At the HSE06 level, w-AlN:La with La at 4.17% of cation sites (unstressed single-domain crystal, disorder represented by a single Al46La2N48 quasirandom cell) (remark: the same calculation in r2SCAN+rVV10 missed its lab check) shows a piezoelectric coefficient d33 of 5.9 pm/V, a piezoelectric coefficient d31 of -2.4 pm/V, a piezoelectric coefficient d15 of -3.8 pm/V and a clamped-film piezoelectric coefficient d33,f along c of 4.38 pm/V. At the r2SCAN+rVV10 level, hexagonal wurtzite AlN having Be on 12.5% of its cation sites and compensating vacancies on 4.17% of its N sites (unstressed single-domain crystal, disorder represented by a single Al42Be6N46 quasirandom cell) (remark: this method missed its lab check) shows a piezoelectric coefficient d33 of 5.5 pm/V, a piezoelectric coefficient d31 of -2.3 pm/V, a piezoelectric coefficient d15 of -2.5 pm/V and a clamped-film piezoelectric coefficient d33,f along c of 4.17 pm/V. At the HSE06 level, wurtzite AlN with Zn on 6.25% of the cation sites and Mo on 2.08% of the cation sites (stress-free, one quasi-random Al44Zn3MoN48 cell, single domain) (remark: the same calculation in r2SCAN+rVV10 missed its lab check) shows a piezoelectric coefficient d33 of 5.8 pm/V, a piezoelectric coefficient d31 of -2.3 pm/V, a piezoelectric coefficient d15 of -2.6 pm/V and a clamped-film piezoelectric coefficient d33,f along c of 4.36 pm/V. According to r²SCAN, hexagonal wurtzite Al0.67Sc0.33N having Zn on 12.5% of its cation sites and compensating vacancies on 4.17% of its N sites (unstressed single-domain crystal, disorder represented by a single Al26Sc16Zn6N46 quasirandom cell) (remark: the same calculation in r2SCAN+rVV10 missed its lab check) has a piezoelectric coefficient d33 of 24.4 pm/V, a piezoelectric coefficient d31 of -8.6 pm/V, a piezoelectric coefficient d15 of -2.5 pm/V and a clamped-film piezoelectric coefficient d33,f along c of 13.42 pm/V.